{"compound": "triclinic Ag1 Cu1 Hg1 S2 Se2 Sn1", "space_group": "P1", "method": "LDA", "remark": "doubtful: it includes the strain energy of another functional's geometry", "energy of mixing from Cu2HgSnS2Se2 and Ag2HgSnS2Se2 in the P1 structure [meV/atom]": -0.056}